{"formula": "TbFeB4", "sg": "Pbam", "case": "(111) surface", "xc": "r2SCAN", "surface energy γ [J/m2]": 2.48}